Compound & Space group & Case & Method & Wire-grid extinction ratio at 365 nm [dB] & Wire-grid transmittance at 365 nm [%] \\
\hline
MnAl$_{2}$Si & P2$_{1}$/c, monoclinic & - & Meep, on r2SCAN with the gap of HSE06 & 44.3 & 55 \\
MnSc2O4 & Fd-3m & - & Meep, on r2SCAN+U with the gap of HSE06 & 0.0 & 96 \\
HgZrS$_{2}$ & C2/m, monoclinic & - & Meep, on r2SCAN+rVV10 & 16.1 & 66 \\
orthorhombic PbPr3Te2 & Immm & - & Meep, on r2SCAN & 20.4 & 67 \\
Bi$_{6}$GaO$_{12}$ & R$\bar{3}$, rhombohedral & - & Meep, on r2SCAN & 6.7 & 84 \\
beta-Cu$_{2}$V$_{2}$O$_{7}$ & C2/c, monoclinic & - & Meep, on r2SCAN+U with the gap of HSE06 & 0.1 & 96 \\
Cr2Ta2O11 & R-3m & - & Meep, on r2SCAN with the gap of HSE06 & 1.5 & 94 \\
Ti$_{4}$CrTe$_{2}$ & I4/mcm, tetragonal & gap: HSE06, wavelength: 365, period: 100, width: 30, height: 150 & Meep, on r2SCAN & 32.7 & 65 \\